Within r2SCAN ΔSCF on r2SCAN+rVV10 geometries, an F atom (bonded to Si; one of 3 alike) of intact adsorbed SiF4 on fluorinated monoclinic HfO2(-111), with 18.3 F per nm² (coverage 0.76 per nm²) (remark: its lab check passed, but had no case like this; the surface is metastable, as it has a lower form) is found to have a F 1s binding energy (referenced to the vacuum level of the adsorbate-free surface, calibrated to one measured line) of 694.14 eV.